Simulation summary

crystal, theory, remark, result
single adsorbed copper atom on (111)-oriented rhodium strained 1.5% in biaxial tension, RPBE, not checked against measurements, "E_d (hopping, easiest direction) 0.103 eV"
isolated Cu adatom on a pseudomorphic Rh monolayer on Ir(111), DFT (PBEsol), not checked against measurements; the added element's arrangement is assumed, "E_d (hopping, easiest direction) 0.130 eV"
a single Cu adatom on monolayer 1T-PtSe2, HSE06//r²SCAN+rVV10, the same calculation in r2SCAN+rVV10 missed its lab check on barriers; may depend on the cell and k-mesh, "E_d (hopping, easiest direction) 0.137 eV"
isolated Mo adatom on W(110) whose top layer contains Pd at a fraction of 1/4, r²SCAN+rVV10, not checked against measurements; the added element's arrangement is assumed, "E_d (hopping, easiest direction) 1.295 eV; adatom–surface atom exchange barrier, E_ex 1.050 eV"
single Ru atom adsorbed on a pseudomorphic Zn bilayer on Cu(111), r²SCAN+rVV10, "not checked against measurements; the adatom is metastable, as it's lower once it enters or rearranges the surface; functionals disagree on its spin; the added element's arrangement is assumed", "E_d (hopping, easiest direction) 0.564 eV"
isolated Ru adatom on Zn(0001), DFT (PBEsol), "the same calculation in r2SCAN+rVV10 missed its lab check on barriers; the adatom is partly embedded, or the surface buckles under it", "E_d (hopping, easiest direction) 0.803 eV"
"a single Mo adatom on Ru(0001), with a full layer of H in fcc hollows", r²SCAN+rVV10, "this method missed its lab check on barriers; the adatom is metastable, as it's lower once it enters or rearranges the surface; it may sink or react before it hops", "E_d (hopping, easiest direction) 0.615 eV"
isolated F adatom on Ni(111), RPBE, the same calculation in r2SCAN+rVV10 missed its lab check on barriers, "E_d (hopping, easiest direction) 0.110 eV"
isolated H adatom on Co(0001), RPBE, the same calculation in r2SCAN+rVV10 missed its lab check on barriers, "E_d (hopping, easiest direction) 0.160 eV"
one Rh atom adsorbed on Si(111) with each topmost Si atom capped by a single H, rev-vdW-DF2, "the same calculation in r2SCAN+rVV10 missed its lab check on barriers; it lies within the top layers, so is no ordinary adatom", "E_d (hopping, easiest direction) 1.192 eV"
single Rh atom adsorbed on TiN(111) with a complete O overlayer at the bulk-continuation N sites, r²SCAN+rVV10, this method missed its lab check on barriers; an idealized termination, "E_d (hopping, easiest direction) 0.223 eV"
one Rh atom adsorbed on bare β-Mo2N-type tetragonal W2N(001), RPBE, "the same calculation in r2SCAN+rVV10 missed its lab check on barriers; the surface is metastable, as it has a lower form", "E_d (hopping, easiest direction) 1.242 eV; second-lowest directional hopping barrier for surface diffusion 1.306 eV"
Rh monomer on bare InP(110), HSE06//r²SCAN+rVV10, "the same calculation in r2SCAN+rVV10 missed its lab check on barriers; it lies within the top layers, so is no ordinary adatom", "E_d (hopping, easiest direction) 0.393 eV; second-lowest directional hopping barrier for surface diffusion 1.139 eV"
homoepitaxial Mo adatom on Mo(110), DFT (PBEsol), the same calculation in r2SCAN+rVV10 missed its lab check on barriers, "E_d (hopping, easiest direction) 0.595 eV"
"isolated Au atom on pristine Pnma-NiSi(010) (b < a, c)", rev-vdW-DF2, "the same calculation in r2SCAN+rVV10 missed its lab check on barriers; the thin slab distorts; the surface is metastable, as it has a lower form", "E_d (hopping, easiest direction) 0.146 eV; second-lowest directional hopping barrier for surface diffusion 1.120 eV"
Rh monomer on bare ZrN(100), r²SCAN+rVV10, this method missed its lab check on barriers; the program warned about an electronic state, "E_d (hopping, easiest direction) 0.845 eV"
Co monomer on bare GaN(10-10), HSE06//r²SCAN+rVV10, the same calculation in r2SCAN+rVV10 missed its lab check on barriers; functionals disagree on its spin, "E_d (hopping, easiest direction) 0.698 eV; second-lowest directional hopping barrier for surface diffusion 1.418 eV"
a single Mo adatom on two layers of pseudomorphic Nb on Ta(110), RPBE, not checked against measurements; the added element's arrangement is assumed, "E_d (hopping, easiest direction) 0.350 eV"
isolated Ag adatom on clean β-Mo2N(001), r²SCAN+rVV10, this method missed its lab check on barriers; the slab's magnetism may be an artefact, "E_d (hopping, easiest direction) 0.787 eV; second-lowest directional hopping barrier for surface diffusion 0.890 eV"
Co monomer on bare RuAl(110), r²SCAN+rVV10, this method missed its lab check on barriers; the program warned about an electronic state; the slab's magnetism may be an artefact, "E_d (hopping, easiest direction) 0.607 eV"
a single In adatom on monolayer MoS2, HSE06//r²SCAN+rVV10, the same calculation in r2SCAN+rVV10 missed its lab check on barriers, "E_d (hopping, easiest direction) 0.129 eV"
isolated Cu adatom on Mg(0001), r²SCAN+rVV10, this method missed its lab check on barriers, "E_d (hopping, easiest direction) 0.017 eV"
isolated Pt adatom on clean β-Si3N4(0001), DFT (PBEsol), "the same calculation in r2SCAN+rVV10 missed its lab check on barriers; the surface is metastable, as it has a lower form", "E_d (hopping, easiest direction) 2.505 eV"
zinc adatom on graphene, DFT (PBEsol), the same calculation in r2SCAN+rVV10 missed its lab check on barriers, "E_d (hopping, easiest direction) 0.007 eV"